## CuOsO3 [I4122]
r2SCAN+U results
calculated band gap: 0.00 eV

## ordered Cs0.5Rb0.5Au [Amm2]
r2SCAN results
calculated band gap: 0.39 eV

## NiGa2Sb3 [P21]
r2SCAN+rVV10 results
calculated band gap: 0.00 eV

## AgGa4P3Se2 [C2]
r2SCAN+rVV10 results
calculated band gap: 1.32 eV

## Li4NbO5 [P-1]
HSE06 results
calculated band gap: 1.88 eV

## ordered Mg0.5Zn0.5S [I-42d]
HSE06 results
calculated band gap: 3.98 eV

## Ge2TcO6 [Pnnm]
HSE06 results
calculated band gap: 2.85 eV

## LaIrS3 [Pnma]
r2SCAN results
calculated band gap: 0.92 eV